Simulation summary

HfO2 in Pca21, Ti on Hf's site next to Zr on Hf's site, charge +1, spin 1/2, about C1 symmetry, nucleus: Hf with 7 O at 2.02 to 2.22 Å, 3.16 Å from the atom with the most spin by PBEsol on HSE06 geometries (remark: hardly checked against measurements for such a metal; a lower, rearranged state exists; the electron may be partly the host's own; the isotropic part lacks core polarization) => isotropic ¹⁷⁷Hf hyperfine coupling a -3.92 MHz, axial ¹⁷⁷Hf hyperfine coupling b (A∥ = a + 2b) 0.26 MHz